Crystal; Symmetry; Case; Method; Remark; Result
HfZrO4 (HZO); #7; pair made of F on the O site and Y on the Zr site (FO–YZr), polar orthorhombic phase, Hf and Zr in alternate (001) planes, charge +1, spin 1/2, on the O site with 1 Hf and 2 Zr at a mean 2.11 Å, about C1 symmetry, nucleus: O with 2 Hf at 2.12 to 2.17 Å, 1 Y at 2.37 Å and 1 O at 2.39 Å, with the most spin; DD-PBE0 on HSE06 geometries; a lower, rearranged state exists; "isotropic ¹⁷O hyperfine coupling a -45.4 MHz; axial ¹⁷O hyperfine coupling b (A∥ = a + 2b) -100 MHz; quadrupole coupling eQVzz/h of ¹⁷O -10.9 MHz; net spin on the atom (in its Voronoi cell) 0.645 electrons"
beta-Ga2O3; C2/m; Li on Ga's site next to N on O's site, charge +1, spin 1, on the Ga site with 4 O at a mean 1.84 Å and the O site with 3 Ga at a mean 1.91 Å, about C1 symmetry, nucleus: O with 3 Ga at 1.84 to 1.92 Å, 2.61 Å from the atom with the most spin; PBEsol on HSE06 geometries; -; "isotropic ¹⁷O hyperfine coupling a -9.49 MHz; axial ¹⁷O hyperfine coupling b (A∥ = a + 2b) -2.55 MHz; quadrupole coupling eQVzz/h of ¹⁷O 6.97 MHz; net spin on the atom (in its Voronoi cell) 0.034 electrons"
monoclinic hafnium oxide; -; pair made of Si on the Hf site and Sn on the Hf site (SiHf–SnHf), charge -1, spin 1/2, about C1 symmetry, nucleus: O with 3 Hf at 2.14 to 2.27 Å and 1 Sn at 2.33 Å, 2.33 Å from the atom with the most spin; hybrid DFT (HSE06); this charge is never the stable one; "isotropic ¹⁷O hyperfine coupling a -72.5 MHz; axial ¹⁷O hyperfine coupling b (A∥ = a + 2b) -14.0 MHz; quadrupole coupling eQVzz/h of ¹⁷O 1.12 MHz; field-gradient asymmetry η 0.35; net spin on the atom (in its Voronoi cell) 0.102 electrons; net s spin on the atom (in its PAW sphere) 0.008 electrons"
baddeleyite (zirconia); -; pair made of Cl on the O site and La on the Zr site (ClO–LaZr), charge -1, spin 1/2, on the O site with 3 Zr at a mean 2.09 Å, about C1 symmetry, nucleus: O with 4 Zr at 2.11 to 2.38 Å, 2.13 Å from the atom with the most spin; DD-PBE0 on HSE06 geometries; -; "isotropic ¹⁷O hyperfine coupling a 2.31 MHz; axial ¹⁷O hyperfine coupling b (A∥ = a + 2b) -5.92 MHz; net spin on the atom (in its Voronoi cell) 0.066 electrons"
MgO (magnesium oxide); #225; pair made of Sc on the Mg site and Ti on the Mg site (ScMg–TiMg), charge 0, spin 3/2, about C2v symmetry, nucleus: O with 5 Mg at 2.09 to 2.12 Å and 1 Sc at 2.22 Å, 4.59 Å from the atom with the most spin, mean of 2 alike; DD-PBE0 on HSE06 geometries; -; "isotropic ¹⁷O hyperfine coupling a 0.05 MHz; axial ¹⁷O hyperfine coupling b (A∥ = a + 2b) -0.39 MHz; quadrupole coupling eQVzz/h of ¹⁷O -0.26 MHz; net spin on the atom (in its Voronoi cell) 0.013 electrons"
α-Al2O3; R-3c; interstitial Co, charge +2, spin 3/2, about Ci symmetry, nucleus: O with 4 Al at 1.90 to 2.09 Å and 1 Co at 1.98 Å, 1.98 Å from the atom with the most spin, mean of 2 alike; hybrid DFT (HSE06); -; "isotropic ¹⁷O hyperfine coupling a -13.9 MHz; axial ¹⁷O hyperfine coupling b (A∥ = a + 2b) -3.76 MHz; quadrupole coupling eQVzz/h of ¹⁷O 1.90 MHz; field-gradient asymmetry η 0.19; net spin on the atom (in its Voronoi cell) 0.065 electrons; net s spin on the atom (in its PAW sphere) 0.005 electrons"